{"compound": "InGaZnO4 (R3m) containing 1.4×10²¹ cm⁻³ of Te_Ga defects (11.1% of Ga sites)", "system": "crystal with Ga and Zn in separate layers, periodic array of neutral dopants, at the undoped r2SCAN lattice, site symmetry m, no spin-orbit coupling", "method": "HSE06 on r2SCAN geometries", "remark": "not checked against measurements; another form is close in energy, and other methods may prefer it", "mean energy of the minority-spin Te p level in the conduction band (above the valence band edge) [eV]": 3.80, "bottom of the minority-spin Te p level in the conduction band (above the valence band edge) [eV]": 3.73, "top of the minority-spin Te p level in the conduction band (above the valence band edge) [eV]": 3.84, "filling of the minority-spin Te p level in the conduction band [%]": 0.0, "share on Te of the minority-spin Te p level in the conduction band [%]": 50}